{"compound": "elementary step CH3CCHC(CH)O* + O* → CH3CCHC(C)O* + OH* on Mo(321)", "method": "harmonic transition-state theory on RPBE//rev-vdW-DF2", "log10 of the forward rate constant in s⁻¹ at 200 °C, per site at unit coverages": 1.3, "log10 of the forward rate constant in s⁻¹ at 300 °C, per site at unit coverages": 3.3, "log10 of the forward rate constant in s⁻¹ at 400 °C, per site at unit coverages": 4.8, "base-10 logarithm of the per-site reverse rate constant in s⁻¹ at 300 °C and unit coverages": 1.8}
{"compound": "CH3C(CH)CH3* → CH3C(C)CH3* + H* on Ru(10-11)", "method": "harmonic transition-state theory on rev-vdW-DF2", "remark": "this method missed its lab check on barriers", "log₁₀ of the forward rate constant kf (s⁻¹) at 200 °C": 12.4, "log₁₀ of the forward rate constant kf (s⁻¹) at 300 °C": 12.6, "log₁₀ of the forward rate constant kf (s⁻¹) at 400 °C": 12.7, "base-10 logarithm of the per-site reverse rate constant in s⁻¹ at 300 °C and unit coverages": 6.3}
{"compound": "CCHCHCCHO* → CHCHCCHO* + C* on Ir(111)", "method": "harmonic transition-state theory on r²SCAN+rVV10//rev-vdW-DF2", "remark": "the same calculation in rev-vdW-DF2 missed its lab check on barriers", "log₁₀ of the forward rate constant kf (s⁻¹) at 200 °C": -0.1, "log₁₀ of the forward rate constant kf (s⁻¹) at 300 °C": 2.2, "log₁₀ of the forward rate constant kf (s⁻¹) at 400 °C": 3.9, "base-10 logarithm of the per-site reverse rate constant in s⁻¹ at 300 °C and unit coverages": 1.2}
{"compound": "surface reaction PH(ads) → H(ads) + P(ads) on Rh(211)", "method": "harmonic transition-state theory on optB88-vdW//rev-vdW-DF2", "remark": "the same calculation in rev-vdW-DF2 missed its lab check on barriers", "log₁₀ of the forward rate constant kf (s⁻¹) at 200 °C": 11.7, "log₁₀ of the forward rate constant kf (s⁻¹) at 300 °C": 11.9, "log₁₀ of the forward rate constant kf (s⁻¹) at 400 °C": 12.1, "base-10 logarithm of the per-site reverse rate constant in s⁻¹ at 300 °C and unit coverages": 6.5}